Calculated properties

Li on In's site in bixbyite In2O3 (space group Ia-3) (on the In site with 6 O neighbours at a mean 2.19 Å, net spin 1 μB at charge -1 and 0 μB at charge -2) was studied in HSE06 (remark: one charge is never the lowest (negative U)), where its transition level above valence band (-1/-2) equals 1.38 eV and its transition level below conduction band (-1/-2) equals 1.22 eV.

H2O adsorbed on a full inhibitor layer of acetylacetone (enol) (bound by Hacac → C5H7O2* + ½ H2; 2.5 per nm²) on pristine Ru(0001) (1.57 nm² periodic slab model) was studied in RPBE//r²SCAN+rVV10 (remark: r2SCAN+rVV10 missed its lab check on layers' densities and losses), where its molecular adsorption energy (negative if bound) equals 0.33 eV.

Within r²SCAN-D4//ωB97X-D3(BJ), the gas-phase dissociative ionization e⁻ + Ge(OH)(dmamp) → Ge(dmamp) + OH⁺ + 2 e⁻ (dmamp: 1-dimethylamino-2-methyl-2-propoxo) (remark: not checked against measurements) is found to have a thermochemical threshold energy at 0 K of 17.32 eV.

The Zr solute–vacancy exchange jump into a neighboring Cu site of Cu (copper) (space group Fm-3m) (jump vector (0, 0.5, 0.5) in fractional coordinates, jump length 2.53 Å) was studied in r2SCAN (remark: not checked against measurements; may depend on the cell's size), where its energy barrier equals 0.10 eV.

free-standing 2H-WSe₂ monolayer containing Co_W beside V_Se was studied in rev-vdW-DF2, where its most stable charge with Fermi level in mid gap equals 0.00 e.

The reaction Si-H + HF → Si-F + H2 of one molecule with one Si-H bond in H₁₂Si₁₀₈ model of a-Si:H with 10% H (at one 1.49 Å bond picked for a low transition state, with the attacked Si bonded to H at 1.49, H at 1.49, Si at 2.30 and Si at 2.30 Å, and the leaving H to Si at 1.49 Å, the 1st of 2 such) was studied in r²SCAN+rVV10 (remark: barely checked against measurements; a learned potential made the glass; other bonds change too; probably about 0.2 eV too low, to judge by coupled cluster on molecules; the highest of 2 saddles), where its activation barrier (from the molecule's lowest state beside the bond) equals 1.32 eV.

Within B2GP-PLYP-D3(BJ)//ωB97X-D3(BJ), gaseous CoF(NH2) (name: amidofluorocobalt) (remark: not checked against measurements) is found to have a vertical ionization energy of 9.47 eV.

Within PBEsol, sodium hopping between interstitial positions in α-alumina (path: the lowest for long-range travel within one plane, charge +1) (remark: not checked against measurements) is found to have a lowest principal value of the saddle's elastic dipole less the ground state's orientation average (positive if it expands the crystal) of 2.1 eV, a middle principal value of the saddle's elastic dipole less the ground state's orientation average (positive if it expands the crystal) of 3.6 eV and a highest principal value of the saddle's elastic dipole less the ground state's orientation average (positive if it expands the crystal) of 18.4 eV.

the gas-phase dissociative electron attachment e⁻ + RuCp(CO) → RuCp⁻ + CO was studied in r²SCAN-D4//ωB97X-D3(BJ) (remark: not checked against measurements; a ground state's spin is unsure), where its thermochemical threshold energy at 0 K equals 2.10 eV.

The reaction O-H* + Ru(cymene)(chd) → O-Ru(cymene)(chd·H)* (Ru(cymene)(chd) = (1,3-cyclohexadiene)(p-cymene)ruthenium) on β-Si3N4(0001) with 6.0 OH and 6.0 NH per nm² (1.50 nm² cell) was studied in optB88-vdW//r²SCAN+rVV10 (remark: r2SCAN+rVV10 missed its lab check on barriers; a lower path may exist; the slab has a lower form), where its activation barrier (from the adsorbed state) equals 1.41 eV and its transition-state energy (relative to the separated reactants) equals 0.38 eV.

the gas-phase dissociative ionization e⁻ + SnEt → Sn⁺ + C2H5 + 2 e⁻ was studied in B2GP-PLYP-D3(BJ)//ωB97X-D3(BJ) (remark: not checked against measurements), where its thermochemical threshold energy at 0 K equals 9.09 eV.

Within scalar-relativistic r²SCAN, the scandium–rhenium neutral-atom pair in isolation (lowest-energy electronic state found) is found to have a highest occupied orbital energy (1.3 Å apart) of -3.79 eV, a highest occupied orbital energy (1.4 Å apart) of -3.24 eV, a highest occupied orbital energy (1.5 Å apart) of -2.88 eV, a highest occupied orbital energy (1.6 Å apart) of -3.60 eV, a highest occupied orbital energy (1.8 Å apart) of -3.36 eV and a highest occupied orbital energy (2 Å apart) of -3.48 eV.

The reaction Al(hfac)* + 2 F* → Al vacancy + AlF2(hfac)(g) at a top Al atom (originally bonded to 5 F) on alpha-AlF₃(11-20) (in-plane supercell area: 1.39 nm2) was studied in HSE06-D3(BJ)//r²SCAN+rVV10 (remark: not checked against measurements), where its desorption energy of the etch product equals 4.10 eV.

The point defect Ge_N in alpha-gallium nitride (charge +2, spin 3/2, about C3v symmetry, nucleus: N with 4 Ga at 1.90 to 1.96 Å, 3.32 Å from the atom with the most spin, mean of 3 alike) was studied in HSE06, where its principal ¹⁴N hyperfine value (smallest in size) equals 1.66 MHz, its principal ¹⁴N hyperfine value (middle in size) equals 1.67 MHz, its principal ¹⁴N hyperfine value (largest in size) equals 5.92 MHz and its core-polarization part of the isotropic ¹⁴N hyperfine coupling equals -1.31 MHz.

Within PBEsol, site-exchange disorder in RuAl (ruthenium aluminide) (space group Pm-3m) (LRO parameter 0.91, ordered = 1, random = 0) is found to have a density of 7.99 g/cm³ and a volume change from the perfect crystal with as many sites (uncertain by 0.5 points or more) of 0.8 %.

the potassium–calcium neutral-atom pair in isolation (lowest-energy electronic solution found, vs. two non-interacting atoms) was studied in scalar-relativistic PBE0 (remark: not checked against measurements), where its interaction energy (0.2 Å apart) equals 7439.4 eV, its interaction energy (0.25 Å apart) equals 4800.0 eV, its interaction energy (0.3 Å apart) equals 3189.4 eV, its interaction energy (0.35 Å apart) equals 2187.3 eV, its interaction energy (0.4 Å apart) equals 1558.9 eV and its interaction energy (0.45 Å apart) equals 1146.4 eV.